First-principles data

At the r2SCAN+rVV10 level, a free-standing (111) film of 5 cation layers cut from polar orthorhombic (Pca21) Hf0.5Zr0.5O2 (polar axis c, Hf and Zr in alternate planes, with 2 × (OH⁻ added on the positive face and H⁺ added on the negative face) per 45 Å² cell) (remark: not checked against measurements; includes the effect of the field from its faces' net charge; it may have no barrier to the lower form; only metastable) shows an excess stress per surface in the direction of the 7.14 Å cell edge (positive values tensile) of 3.58 N/m, an excess stress per surface transverse to the 7.14 Å cell edge (positive values tensile) of 3.19 N/m and an excess shear stress per face along the 7.14 Å cell edge (absolute value) of 1.27 N/m.